First-principles data

| crystal | space group | case | method | remark | result |
|---|---|---|---|---|---|
| monoclinic Ta4ReS10 | Cm | at the lattice parameters of Ta4ReSe10 | rVV10 | - | DOS within ~0.4 eV of EF 0.424 states/eV per atom; spin polarisation of the electronic states near the Fermi level -2.91 %; maximum atom-resolved spin moment 0.203 μ_B |
| orthorhombic Fe5Ge2Si | Fmmm | - | DFT-PBEsol | not the ground state | DOS within ~0.4 eV of EF 0.796 states/eV per atom; maximum atom-resolved spin moment 2.751 μ_B |